DFT results

| Compound | Symmetry | Functional | Result |
|---|---|---|---|
| YCuSnS3 | #63 | r2SCAN | V_zz(Y) -0.80 ×10²¹ V/m²; asymmetry parameter η of the Y EFG tensor 0.67; V_zz(Cu) 1.32 ×10²¹ V/m²; asymmetry parameter η of the Cu EFG tensor 0.61; Cu quadrupolar coupling magnitude 7.02 MHz; maximum copper nuclear quadrupole resonance (NQR) frequency 3.72 MHz |
| Rb3Li2PuBr9 | #164 | r2SCAN+rVV10 | electron effective mass m* 35.00 mₑ |